{"compound": "LiSrCuF6", "space_group": "P312", "system": "O_F, 1 out of 18", "method": "GGA-PBEsol", "total spin magnetic moment of the cell [μ_B]": 7, "largest local magnetic moment (spin contribution) [μ_B]": 1.129}
{"compound": "Cs4TlCl5", "space_group": "I4", "system": "neutral Tl interstitial, 40-atom cell", "method": "r²SCAN+D4", "total spin magnetic moment of the cell [μ_B]": 1, "largest local magnetic moment (spin contribution) [μ_B]": 0.186}
{"compound": "MgCd6ZnSe8", "space_group": "I-4m2", "system": "As substituting for Se (next to 3 Cd and 1 Mg), 1 in 16", "method": "r²SCAN", "remark": "doubtful", "total spin magnetic moment of the cell [μ_B]": 1, "largest local magnetic moment (spin contribution) [μ_B]": 0.350}
{"compound": "Al2SnTe", "space_group": "I-42d", "system": "Al_Te^{0}, 32-atom simulation cell", "method": "SCAN", "remark": "doubtful: the moment doesn't fit the electron count, so bands are partly filled on this k-mesh", "total spin magnetic moment of the cell [μ_B]": 1.204, "largest local magnetic moment (spin contribution) [μ_B]": 0.065}